DFT results

According to r²SCAN, an O atom (bonded to 2 In and 2 Zn; 3.34 Å from the defect) at an O vacancy holding one H (charge +1; as H on metal; the missing O was bonded to 1 In and 3 Zn; nearest metals Zn at 1.8 Å, Zn at 1.8 Å, Zn at 2.0 Å, In at 2.4 Å and Ga at 3.6 Å) in amorphous mixed oxide of indium, gallium and zinc in the atomic proportions 1:1:4 (remark: not checked against measurements; a learned potential made the glass; without the cell's charged background, about 0.2 eV higher per unit of positive charge; with the core hole its sign may differ) has an initial-state O 1s binding-energy shift (relative to its element's mean in the defect-free film) of -0.08 eV and an initial-state O 1s binding-energy shift (relative to the same atom without the defect) of 0.06 eV.

According to DD-RSH-CAM, Ca on B's site in cubic BAs (space group F-43m) has a distance from the Ca atom to its nearest neighbour, As (charge +1) of 2.45 Å, a displacement of the Ca atom from the lattice site (charge +1) of 0.95 Å, a distance from the Ca atom to its nearest neighbour, As (charge 0) of 2.49 Å, a displacement of the Ca atom from the lattice site (charge 0) of 0.93 Å, a distance from the Ca atom to its nearest neighbour, As (charge -1) of 2.46 Å and a displacement of the Ca atom from the lattice site (charge -1) of 0.86 Å.

At the DD-PBE0 on HSE06 geometries level, Hf<sub>Al</sub>-Y<sub>Al</sub> in AlN (aluminum nitride) (charge -1, spin 1, about Cs symmetry, nucleus: Al with 4 N at 1.82 to 1.90 Å, 5.47 Å from the atom with the most spin, mean of 2 alike) shows a net spin on the atom (in its Voronoi cell) of 0.008 electrons.

At the transition-state theory on HSE06-D3(BJ)//r2SCAN+rVV10 level, the ligand transfer F* + AlH(CH3)2 → H* + AlF(CH3)2, which hands H to a top Al atom (originally bonded to 5 F) on amorphous AlF<sub>3</sub> (a-AlF<sub>3</sub>) (1.39 nm² cell) (remark: r2SCAN+rVV10 missed its lab check on barriers; a higher saddle may lie on the way; one site of one small amorphous model; the barrier may be largely the molecule's release from another site; the products lie above the transition state) shows a log10 of the rate constant of crossing the barrier in s⁻¹ (from the adsorbed state, 150 °C) of 1.6, a log10 of the rate constant of crossing the barrier in s⁻¹ (from the adsorbed state, 250 °C) of 3.8 and a log10 of the rate constant of crossing the barrier in s⁻¹ (from the adsorbed state, 350 °C) of 5.3.